Computed values

crystal & case & functional & remark & std. dev. across sites of the q = +2 formation energy at the top of the valence band [eV] \\
\hline
self-trapped holes (a peroxide at charge +2) in amorphous InGaZnO4 (cooled at 270 K/ps) & Fermi level set to the conduction-band minimum, against the perfect film & DD-PBE0 & a learned potential made the glass; not checked against measurements, and a related check on crystals missed & 0.39 \\